Si dangling bond (backed by three N) with added OH near the interface of Si3N4 on the polar faces of GaN, 1.0 Å deep in a-Si₃N₄ on N-face GaN (0001̄), interface 2 by HISS (remark: one site in one model; the site was built around H, so may be tight; a lower structure may be missing; not checked against measurements) => passivation reaction energy (negative if exothermic) exchanging atoms with O2 molecules and H2 molecules (Fermi level at mid-gap of GaN) -4.17 eV, passivation reaction energy (negative if exothermic) from H2O, releasing 1/2 H2 (Fermi level at mid-gap of GaN) -1.41 eV
an O dangling bond (backed by one Si) with added OH near the interface of SiO2 on Si(001), 4.0 Å into the amorphous SiO2 from interface 1 by HISS (remark: one site in one model; the site was built around H, so may be tight; a lower structure may be missing; not checked against measurements) => passivation reaction energy (negative if exothermic) exchanging atoms with O2 molecules and H2 molecules (Fermi level at mid-gap of Si) -0.52 eV, energy of passivation by H₂O with elimination of 1/2 H₂ (EF midway between the Si VBM and CBM, negative if exothermic) 2.24 eV
a Si dangling bond (backed by two Ge and one Si) with added OH near the interface of HfO2/SiO2 on Si0.75Ge0.25(001) strained to Si, 0.6 Å into the Si0.75Ge0.25 from interface 4, the lower (001) face of Si0.75Ge0.25 against SiO2 by HSE06 (remark: one site in one model; the site was built around H, so may be tight; a lower structure may be missing; not checked against measurements) => passivation reaction energy (negative if exothermic) exchanging atoms with O2 molecules and H2 molecules (Fermi level at mid-gap of Si0.75Ge0.25) -3.81 eV, passivation reaction energy (negative if exothermic) from H2O, releasing 1/2 H2 (Fermi level at mid-gap of Si0.75Ge0.25) -1.19 eV